Formula & Space group & System & Method & Remark & ΔE_sub [eV] \\
\hline
SnGe2Si5 & Amm2 & C substituting for Sn, 1 in 4 & PBEsol & - & 0.78 \\
Sr2LaTaO6 & P21/c & Sc substituting for La, 1 in 4 & PET-OMat-S+D3(BJ) (machine-learned potential) & - & -0.46 \\
Ga3Al4N7 & Cm & Fe-on-Ga substitution (site 3 of 3), 1 out of 6 & r2SCAN+rVV10 & - & 1.66 \\
Sc5SbSe4 & C2/m & S-on-Se substitution (site 1 of 2), 1 out of 12 & r2SCAN+D3(BJ)+SOC & doubtful: it includes the strain energy of another functional's geometry & -0.63 \\
ZnAs2F12 & P-1 & Cl-on-F substitution (site 6 of 6), 1 out of 36 & PBEsol+D3 & doubtful: it includes the strain energy of another functional's geometry & 1.94 \\
rhombohedral barium bismuthate & R-3 & P-on-O substitution, 1 out of 18 & PBEsol+D3 & doubtful: it includes the strain energy of another functional's geometry & 4.69 \\
Ba3PtO4 & I4/mmm & Li substituting for Pt, 1 in 4 & PBEsol & - & 0.04 \\
hexagonal LiO & P63/mmc & Rh substituting for Li (site 2 of 2), 1 in 16 & MACE-MPA-0 (machine-learned potential) & - & 1.67 \\
double perovskite strontium aluminum tantalate & - & Na-on-Sr substitution, 1 out of 8 & r2SCAN+rVV10 & - & 5.03 \\
ordered In0.25Ga0.5Al0.25Se & P3m1 & Pb-on-Al substitution (next to 1 In and 3 Se), 1 out of 6 & r2SCAN+D3(BJ) & - & 1.69 \\
MgAu5As & P4/mmm & Zn substituting for Au (10-fold site), 1 in 20 & PBEsol & - & -0.19 \\
chalcopyrite AgInS2 & I-42d & Cd substituting for In, 1 in 8 & PET-OMAD-S+D3(BJ) (machine-learned potential) & - & 0.61 \\
zinc aluminum selenide (ZnAl2Se4) & I-42m & Sn-on-Al substitution, 1 out of 10 & HSE06 & doubtful: it includes the strain energy of another functional's geometry & 2.44 \\
AgGa2AsSe2 & I-4m2 & Zn substituting for Ga, 1 in 10 & HSE06 & doubtful: it includes the strain energy of another functional's geometry & 0.79 \\
L12 Ni3Fe & Pm-3m & Mn-on-Ni substitution, 1 out of 24 & SevenNet-0 (machine-learned potential) & - & 0.53 \\
ordered In0.375Ga0.5Al0.125Sb & Pm & Se-on-Sb substitution (site 1 of 8), 1 out of 16 & r2SCAN+rVV10 & doubtful: it includes the strain energy of another functional's geometry & -0.19 \\
MnAl12 & Im-3 & Sb-on-Mn substitution, 1 out of 4 & r2SCAN+rVV10 & - & 4.47 \\
TaSi2 & P3212 & Co substituting for Ta, 1 in 9 & MACE-MPA-0 (machine-learned potential) & - & 1.93 \\
Bi2Si3O9 & P6_3/m & Cr-on-Bi substitution, 1 out of 4 & optPBE-vdW & - & 0.19 \\
IrCuAl2 & Cmme & Sb-on-Ir substitution, 1 out of 8 & r2SCAN & doubtful: two programs disagree under PBEsol & 6.67 \\
Zr4NiCu & I422 & Ta-on-Zr substitution, 1 out of 16 & SOGGA & doubtful: it includes the strain energy of another functional's geometry & 0.43 \\
LiCuAl2Se4 & I-42m & Ga substituting for Al, 1 in 8 & PBEsol & - & 0.65 \\
Hf3Zr3CN3 & Cm & vanadium-on-Hf substitution (next to 3 N), 1 out of 9 & r2SCAN+SOC & doubtful: it includes the strain energy of another functional's geometry & 1.28 \\
Sc3InAl2N6 & Pm & Zr-on-Sc substitution (site 2 of 3), 1 out of 6 & HSE06 & doubtful: it includes the strain energy of another functional's geometry & 1.30 \\